Computed values

- tetragonal lanthanum tantalum oxide (LaTaO4) [P-4m2], in the LuTaO4 lattice: HSE06@PBE calculated direct band gap 3.449 eV
- cubic W-Ru-Al compound WRu2Al [Fm-3m]: GGA-PBE near-Fermi-level density of states (DOS, window half-width ≈ 0.2 eV) 1.022 states/eV per atom, average band velocity magnitude at EF 2.467 10⁵ m/s
- trigonal TiSi3O8 [P3m1], +1.5% equibiaxial strain in (10-10): rigid-ion Morse (force field) volume per atom 18.7 A^3/atom
- LiNbS3 [Cc], at 16 GPa: optB86b-vdW (remark: doubtful: it includes the strain energy of another functional's geometry) relative enthalpy ΔH vs. the R-3c polymorph -128.5 meV atom⁻¹
- HfPI [P3m1]: vdW-DF2 lowest q = 0 optical phonon frequency ν_opt (minus sign if imaginary) 59.34 cm-1
- Mg5ZnO6 [C2/m], +2% biaxial strain in the (001) plane: GGA-PBE first-shell Zn bond distance (max.) 2.200 angstrom, εzz (z normal to the (001) plane) -0.880 %
- rhombohedral SnSi6Ge7 [R3]: GGA-PBEsol unit cell dimension a 10.53 angstrom, lattice parameter c 9.748 angstrom, crystal density 4.236 g cm⁻³, nearest-neighbor distance averaged over all atoms 2.416 angstrom, smallest first-neighbour distance of germanium 2.395 angstrom, first-shell Ge bond distance (max.) 2.611 angstrom
- monoclinic SnGe2Te3 [Cm]: PET-OMAD-S (machine-learned potential) volume per atom 27.8 A^3/atom
- rhombohedral K [R-3m]: GGA-PBE near-Fermi-level density of states (DOS, window half-width ≈ 0.2 eV) 0.803 states/eV per atom, E − E_bcc -4.21 meV atom⁻¹
- ZrAsBr, sheet: LDA (remark: doubtful) EA 3.74 eV
- Li2Na3Ag3Se4 [Cm]: GGA-PBE average electron effective mass 0.21 m_e
- LiAgGa2S4 [I-42m], +2.4% biaxial strain in the (001) plane: GGA-PBEsol unit cell dimension a 5.368 angstrom, lattice parameter c 11.41 angstrom, crystal density 3.865 g cm⁻³, nearest-neighbor distance averaged over all atoms 2.343 angstrom, smallest first-neighbour distance of gallium 2.310 angstrom, first-shell Ga bond distance (max.) 2.310 angstrom
- trigonal lithium molybdenum sulfide (LiMo3S6) [P-3m1]: LDA near-Fermi-level density of states (DOS, window half-width ≈ 0.2 eV) 0.556 states/eV per atom
- trigonal HfZr5CN5 [P3m1]: PET-OMat-S (machine-learned potential) volume per atom 12.2 A^3/atom
- cubic SnCsI3 [Pm-3m]: PET-OMat-S (machine-learned potential) Voigt–Reuss–Hill shear modulus 7.13 GPa, Young's modulus (Voigt–Reuss–Hill average) 18.71 GPa, C11 37.36 GPa, C12 6.29 GPa, C44 3.97 GPa, polycrystalline Poisson's ratio ν (Hill average) 0.313
- rhombohedral Ag-Cu-Al compound Ag2Cu2Al [R3m], +3.6% axial strain in the [0001] direction: GGA-PBEsol (remark: doubtful) σ_uniaxial (tensile > 0) 5.125 GPa
- HfTi3N4 [C2/m], +4.5% biaxial strain in the (001) plane: GFN1-xTB (tight binding) volume per atom 9.9 A^3/atom
- monoclinic ordered AlP0.25As0.25Sb0.5 [Cm], +1% equibiaxial strain in (100): HSE06@PBE calculated direct band gap 1.004 eV
- hexagonal sodium sulfide (Na2S) [P63/mmc], at 4 GPa: GW (G0W0@PBE) calculated electronic band gap 3.61 eV
- CaMg4La [F-43m]: r²SCAN near-Fermi-level density of states (DOS, window half-width ≈ 0.2 eV) 0.588 states/eV per atom
- hexagonal Co3Ti3Ge2Si [P-6]: SCAN DOS at the Fermi level 0.769 states/eV per atom
- NaCo3Ge2 [P6/mmm]: GGA-PBE largest on-site spin moment 0.740 μ_B
- ZnMgPI, nanosheet, uniaxially strained in-plane by +3%, normal to a shortest lattice vector: HSE06@PBE calculated direct band gap 1.830 eV
- tetragonal lanthanum titanium gallium oxide (La2TiGaO6) [P4/mmm]: GGA-PBEsol E_f -3.00 eV per atom